Computed values

La-Pd-Pt compound La₂PdPt [P2₁/m] by DFT (r2SCAN) → La 5d orbital occupancy per atom 2.1, centroid of the occupied La 5d PDOS (EF = 0) -2.44 eV, La 4f orbital occupancy per atom 0.2, centroid of the occupied La 4f PDOS (EF = 0) -2.44 eV, Pd 4d orbital occupancy per atom 9.2, centroid of the occupied Pd 4d PDOS (EF = 0) -3.31 eV
C₁₆H₁₂BrN [C2] by r2SCAN+rVV10 → C 2p orbital occupancy per atom 2.8, centroid of the occupied C 2p PDOS (E_VBM = 0) -4.44 eV, H 1s orbital occupancy per atom 0.7, centroid of the occupied H 1s PDOS (E_VBM = 0) -5.58 eV, N 2p orbital occupancy per atom 3.5, centroid of the occupied N 2p PDOS (E_VBM = 0) -3.02 eV
Ca₃Ge₃Mo₂O₁₂ [Ia-3d] by r2SCAN+U → O 2p orbital occupancy per atom 5.1, centroid of the occupied O 2p PDOS (E_VBM = 0) -3.81 eV
Nb-Rh-Pd compound Nb₂Rh₉Pd [P4/mmm] by DFT (r2SCAN) → Nb 4d orbital occupancy per atom 4.0, centroid of the occupied Nb 4d PDOS (EF = 0) -3.26 eV, Rh 4d orbital occupancy per atom 8.2, centroid of the occupied Rh 4d PDOS (EF = 0) -2.92 eV, Pd 4d orbital occupancy per atom 9.2, centroid of the occupied Pd 4d PDOS (EF = 0) -3.15 eV
wurtz-kesterite Ag₂CdSnS₄ by r2SCAN+rVV10 → Sn 5p orbital occupancy per atom 2.0, S 3p orbital occupancy per atom 4.9, centroid of the occupied S 3p PDOS (E_VBM = 0) -2.91 eV
nickel uranium oxide NiU₂O₆ [P321] by r2SCAN+U → O 2p orbital occupancy per atom 4.7, centroid of the occupied O 2p PDOS (E_VBM = 0) -3.06 eV
Y-Ru-Ir-In compound Y₂RuIrIn [Imm2] by DFT (r2SCAN) → Y 4d orbital occupancy per atom 2.0, centroid of the occupied Y 4d PDOS (EF = 0) -2.37 eV, Ru 4d orbital occupancy per atom 7.5, centroid of the occupied Ru 4d PDOS (EF = 0) -2.04 eV, Ir 5d orbital occupancy per atom 8.0, centroid of the occupied Ir 5d PDOS (EF = 0) -2.78 eV
SnNbMoO6 [P42nm] by r2SCAN+U → Sn 5s orbital occupancy per atom 0.6, centroid of the occupied Sn 5s PDOS (E_VBM = 0) -7.90 eV, Sn 5p orbital occupancy per atom 0.8, centroid of the occupied Sn 5p PDOS (E_VBM = 0) -5.66 eV, Nb 4d orbital occupancy per atom 2.5, centroid of the occupied Nb 4d PDOS (E_VBM = 0) -5.24 eV